## Ag4SrCS (space group P-6m2)
SevenNet-l3i5 (machine-learned potential) results
frequency of the lowest Γ-point optical mode (negative values denote imaginary frequencies): -113.6 cm^-1